## FeTe2 (iron ditelluride) (Pa-3, No. 205)
r2SCAN meta-GGA results
density: 6.97 g/cm³
energy above competing phases: 47 meV/atom
cohesive energy: 3.11 eV/atom
states at Fermi level: 0.46 per eV per atom
expt.: FeTe2 (Pnnm): cohesive energy = 3.02 eV per atom (atomization enthalpy at 298 K, from formation enthalpy); FeTe2 (frohbergite, Pnnm): density = 8.057 g/cm³ (calculated from X-ray cell)

## reedmergnerite (NaSi3BO8)
r2SCAN+rVV10 results
density: 2.82 g/cm³
energy above competing phases: 0 meV/atom
cohesive energy: 6.34 eV/atom
expt.: density = 2.78 g/cm³ (reedmergnerite)